{"compound": "ordered MgSiP0.5SbAs0.5", "space_group": "C2", "method": "DFT (PBEsol)", "polycrystalline longitudinal elastic wave velocity vl [km/s]": 4.802, "transverse wave speed cT in a polycrystalline solid [km/s]": 2.502, "θD^el [K]": 283.0}